DFT results

Crystal  Space group  System  Functional  Remark  Result
α-cristobalite SiO2(101) with 4.9 single silanols per nm²  -  etch step (*O)2HfF2 + HF(g) + H2O(g) → (*O)HfF3 + *OH + H2O(g) (HF breaking the Hf-O back bond, with H2O as the proton's relay; once the site has reacted with 1 HF; Hf in place of the reacting Si atom; the site also has a dative bond to *OH), 1.63 nm² cell  r²SCAN+rVV10  not checked against measurements; the path runs on past a lower adduct  net energy change from isolated reactants to isolated products -0.65 eV; adsorbed product complex energy with respect to the isolated reactants -1.20 eV; E_des of the gaseous product 0.55 eV
bare Rh(111)  -  C atom (bonded to H, C and Co, and to 2 Rh of the surface) of intact adsorbed dicobalt hexacarbonyl tert-butylacetylene, coverage 1.01 per nm²  RPBE ΔSCF on r²SCAN+rVV10 geometries  not checked against measurements; partly dissociated, with a bond stretched by over 18%; at best metastable, as a reacted form is lower  core-level C 1s binding-energy shift (relative to C bonded to H, C and 2 Co in gaseous CCTBA, after adding the adsorbate-free surface's work function) -1.07 eV
FeNi  P4/mmm  cleavage fracture on (001) planes, L1_0 phase, Ni/Fe terminations, interlayer spacing of 1.77 Å at the cleavage plane  GGA-PBEsol  -  rigid-body separation energy E_sep at a crack opening of 0.15 Å 0.158 J/m2; rigid-body separation energy E_sep at a crack opening of 0.3 Å 0.540 J/m2; rigid-body separation energy E_sep at a crack opening of 0.45 Å 1.048 J/m2; rigid-body separation energy E_sep at a crack opening of 0.6 Å 1.616 J/m2; rigid-body separation energy E_sep at a crack opening of 0.8 Å 2.369 J/m2; rigid-body separation energy E_sep at a crack opening of 1.05 Å 3.213 J/m2
a-InGaZnO (In:Ga:Zn = 2:1:3)  -  Zn atom (bonded to 4 O; to 5 O without the defect; 3.08 Å from the defect) at an O vacancy holding one H (charge -1; as H on metal; the missing O was bonded to 2 In and 2 Zn; nearest metals In at 2.2 Å, In at 2.3 Å, Zn at 2.4 Å, Ga at 2.9 Å and Zn at 3.0 Å)  HSE06 on r²SCAN geometries  such values missed their lab check; a learned potential made the glass; it may ionize in a larger cell; metals trap two of the electrons, and in HSE06 such forms are almost never as stable as charge +1  ⁶⁷Zn NQCC (C_Q) -17.1 MHz